DFT results

Formula & Symmetry & Functional & Remark & Formation energy [eV per atom] \\
\hline
MoWSc₂ & P4mm & BEEF-vdW & - & 0.05 \\
Al₂Cd₃Sr & P6/mmm & PBEsol+D3(BJ) & - & -0.12 \\
Sn₂Cd₂STe₃ & Pmmm & rSCAN & doubtful: it includes the strain energy of another functional's geometry & -0.35 \\
Ge₂H₆Cl₅SeTa & Cmc2₁ & rVV10 & - & -0.60 \\
Ga₂In₃AsSb₄ & R3m & GGA-PBEsol & - & -0.10 \\
RuSc₂Mg & P4/mmm & GGA-PBEsol & - & -0.38 \\
MgIn7 & Fm-3m & GGA-PBEsol & - & -0.03 \\
Ga2Al5P4Bi3 & R3m & r2SCAN+SOC & - & -0.25 \\
TiMg₆S₈ & Fm3̄m & HSE & - & -1.53 \\
In₂La₂O₄I₃Br & I4mm & rev-vdW-DF2 & - & -2.07 \\
chalcopyrite InAuSe₂ & - & TM & - & -0.17 \\
Ga5Al2As3Sb4 & R3m & LAK & doubtful: it includes the strain energy of another functional's geometry & -0.33 \\